DFT results

When sternbergite (AgFe₂S₃) is calculated with r²SCAN, the single-crystal elastic constant C44 is 5.9 GPa, the single-crystal elastic constant C55 is 10.8 GPa and the single-crystal elastic constant C66 is 21.2 GPa.

We ran r²SCAN on Hf2CoCu in P21/m and found that its single-crystal elastic constant C46 is -4.3 GPa.